Calculated properties

- low-density non-crystalline InGaZnO₄ (mass density 5.53 g/cm³), Zn atom (bonded to 4 O; to 5 O without the defect; 2.60 Å from the defect) at interstitial H (charge +1; as a hydroxyl; nearest metals In at 2.5 Å, Zn at 2.6 Å, In at 2.6 Å, Zn at 2.7 Å and Ga at 2.9 Å): r²SCAN (remark: not checked against measurements; a learned potential made the glass; includes a lasting rearrangement of the glass; without the cell's charged background, about 0.2 eV higher per unit of positive charge; with the core hole its sign may differ) initial-state Zn 1s core-level shift (CLS) from the mean Zn binding energy in the defect-free film 0.23 eV, initial-state Zn 1s core-level binding energy shift relative to the same atom in the defect-free structure 0.15 eV